{"formula": "MoRh2", "sg": "Cmcm", "case": "neutral Rh monovacancy (next to 4 Mo and 8 Rh), 36-atom simulation cell, Rh-rich chemical potentials", "xc": "r2SCAN", "energy of formation [eV]": 2.43}
{"formula": "ScInAlN3", "sg": "C2/c", "case": "neutral N monovacancy (site 1 of 2), supercell size: 36 atoms, reference: pure elements", "xc": "HSE06", "remark": "doubtful: it includes the strain energy of another functional's geometry", "energy of formation [eV]": 3.34}
{"formula": "Sc5Co2Au", "sg": "Fmmm", "case": "neutral Au-on-Sc antisite (site 3 of 3), 32-atom cell, from the pure elements", "xc": "HSE06", "remark": "doubtful: it includes the strain energy of another functional's geometry", "energy of formation [eV]": -0.48}
{"formula": "MgSnIn4Se8", "sg": "R3m", "case": "neutral antisite Mg on the In sublattice (4-fold site), supercell size: 28 atoms, reference: pure elements", "xc": "r2SCAN", "energy of formation [eV]": -1.71}